Computed values

- rhodium monosilicide (P213), Si on Rh's site paired with one Rh vacancy: GGA-PBEsol (remark: the same calculation in r2SCAN missed its lab check on diffusion in compounds) effective energy of formation of the defect at 300 °C, stoichiometric crystal 5.18 eV